Computed values

r2SCAN meta-GGA gives tetragonal TaPd$_6$Au [P4/mmm] a states at Fermi level with spin-orbit coupling of 0.47 per eV per atom.
r2SCAN meta-GGA predicts that orthorhombic SrMgCuZn$_2$ [Imm2] has a resistivity times mean free path along worst axis of 13.3 ×10⁻¹⁶ Ω m².